Computed values

monoclinic Pd16Ta2Ti9 (Cm), two solute atoms near each other by HSE06 -> average DOS within approximately ±0.4 eV of the Fermi level 0.521 states/eV per atom
tetragonal AgGaTe2 (silver gallium telluride) (I-42d), Co atom occupying a Ga lattice site (Co(Ga)), 1/8 substitution by r2SCAN -> calculated largest eigenvalue gap in the neighborhood of the Fermi level 0.438 eV, calculated energy separation between the highest filled and lowest empty states 0.000 eV [experiment: undoped AgGaTe2 (chalcopyrite, I-42d): band gap = 1.32 eV (298 K, direct)]